AsK4Na2Sb (P-6m2) / DFT (PBEsol) (remark: doubtful: the gap is so narrow that the bands may be inverted) / electron effective mass: 0.10 m_e